DFT results

We ran r2SCAN meta-GGA on the (112) surface of orthorhombic RuSc₃C₄ (space group Immm) and found that its E_surf is 1.69 J/m2.
We ran r2SCAN meta-GGA on the (201) surface of monoclinic V₂BeO₆ (space group C2) and found that its E_surf is 0.45 J/m2.
When the (111) surface of tetragonal ZrZnCaS₄ (space group P4₁22) is calculated with r2SCAN meta-GGA (remark: perhaps lowered by a distortion), the E_surf is 0.59 J/m2.
When the (101) surface of orthorhombic PbBaO₃ (space group Imma) is calculated with r2SCAN meta-GGA, the E_surf is 0.92 J/m2.
When the (112̄0) surface of hexagonal Pd₄CoBa (space group P6̄m2) is calculated with DFT (PBEsol), the E_surf is 1.31 J/m2.
We ran r2SCAN meta-GGA on the (110) surface of AgInCr4Se8 (space group F-43m) and found that its E_surf is 0.82 J/m2.
When the (001) surface of tetragonal Li₃Be₂PO₄F₄ (space group P4̄) (alt. termination) is calculated with r2SCAN meta-GGA (remark: may be polar), the E_surf is 3.27 J/m2.
We ran r²SCAN+rVV10 on the (310) surface of monoclinic Cd₃Cs₂S₆ (space group C2/c) and found that its E_surf is 0.36 J/m2.